First-principles data

| Formula | Symmetry | System | Theory | Remark | Result |
|---|---|---|---|---|---|
| LiAgNaTaTe4 | P222 | on the lattice of LiAgCuTaTe4 | HSE | - | calculated minimum vertical band gap 1.532 eV |
| MgHgZn2Se2S2 | No. 8 | - | r²SCAN | - | Debye temperature from elastic constants 242.3 K |
| Ti3Fe2Ag | No. 123 | - | r²SCAN | - | theoretical density 7.079 g cm⁻³; average nearest-neighbour interatomic distance 2.590 Å; unit-cell parameter a 2.893 Å; cell parameter along the c axis 10.18 Å; average of the 12 shortest interatomic distances from the Ag site 2.922 Å |
| Y4SiO8 | No. 12 | at a pressure of 6 GPa | GGA-PBEsol | doubtful | hole effective mass (harmonic mean over directions) 3.323 mₑ |